r²SCAN+rVV10 predicts that Ba5As2O2 (Ima2) has a formation energy of -2.01 eV per atom.